Computed values

r2SCAN+rVV10 run on Ta2In3O6 (P6_3/mcm) finished: density = 7.58 g/cm³, energy above competing phases = 68 meV/atom, cohesive energy = 6.03 eV/atom, states at Fermi level = 0.12 per eV per atom
r2SCAN run on L12 CoNi3 (Pm-3m) finished: formation energy = 0.02 eV/atom
r2SCAN's bands fitted to HSE06's (with spin-orbit coupling) run on In18O19 (Imm2), temperature: 900, bands: hse06, carriers: electrons, doping: 19 finished: band gap of the bands used, in HSE06 with spin-orbit coupling = 1.84 eV
r2SCAN+U run on Cu2Ac2O5 (Ima2) (remark: the magnetic order is undecided) finished: net magnetic moment = 0.11 μB/atom
r2SCAN run on Zn5GeAs2S4 (P-4m2) finished: density = 4.56 g/cm³, energy above competing phases = 22 meV/atom, cohesive energy = 3.11 eV/atom
r2SCAN run on CsAlSi16 (Fd-3m), (110) surface (remark: may be polar) finished: surface energy = 1.12 J/m2
r2SCAN run on NaCa2ScO4 (I4/mmm) finished: volume = 12.6 Å³/atom
Boltzmann equation in the hybrid HSE06+D3 run on CsAgCdTe2 (Pnma), temperature: 300 finished: mean lattice thermal conductivity at 300 K by the Boltzmann equation in HSE06 = 0.61 W/(m K), lattice thermal conductivity in its worst direction at 300 K by the Boltzmann equation in HSE06 = 0.51 W/(m K), ratio of the best direction's lattice thermal conductivity to the worst's at 300 K by the Boltzmann equation in HSE06 = 1.30, mean width of the phonons, as a share of their frequency, at 300 K by the Boltzmann equation in HSE06 = 4.69 %, share of the lattice thermal conductivity that is tunnelling between modes at 300 K by the Boltzmann equation in HSE06 = 19.39 %
HSE06 run on Be2Si8C9 (P3m1) finished: computed least direct gap = 1.69 eV
r2SCAN run on La2PbS4 (I-42d) finished: net magnetic moment = 0.00 μB/atom
HSE06 run on La3Ga5O12 (Ia-3d) finished: computed least direct gap = 4.77 eV, computed band gap with spin-orbit coupling = 4.76 eV
r2SCAN run on Ta3Ti4N8 (P4_332) finished: formation energy = -1.60 eV/atom
HSE06 run on NiN2O6 (Pa-3), temperature: 300 finished: share of the heat-carrying phonons' scattering that is by four-phonon collisions at 300 K by the Boltzmann equation in HSE06 = 39.3 %, free path beyond which half of the heat is carried at 300 K by the Boltzmann equation in HSE06 = 10.0 nm
r2SCAN run on Nb3GdO6 (P6_322), (0001) facet finished: work function = 3.03 eV
Boltzmann equation in PET-MAD, on a structure that the potential relaxed and DFT didn't, with Co's mass set to 27 run on CoAl5B6O18 (P-3), temperature: 300, mass of: Co, mass: 27.0 finished: mean lattice thermal conductivity at 300 K by the Boltzmann equation in a learned potential, with one element's mass changed = 37.56 W/(m K), lattice thermal conductivity in its best direction at 300 K by the Boltzmann equation in a learned potential, with one element's mass changed = 37.66 W/(m K), lattice thermal conductivity in its worst direction at 300 K by the Boltzmann equation in a learned potential, with one element's mass changed = 37.36 W/(m K), ratio of the best direction's lattice thermal conductivity to the worst's at 300 K by the Boltzmann equation in a learned potential, with one element's mass changed = 1.01, mean lattice thermal conductivity with one isotope of each element at 300 K by the Boltzmann equation in a learned potential, with one element's mass changed = 37.95 W/(m K), mean width of the phonons, as a share of their frequency, at 300 K by the Boltzmann equation in a learned potential, with one element's mass changed = 0.55 %
r2SCAN run on Nb16Ca12Ba3KO48 (Fm-3) finished: density = 5.25 g/cm³, energy above competing phases = 57 meV/atom, cohesive energy = 6.44 eV/atom, states at Fermi level = 0.28 per eV per atom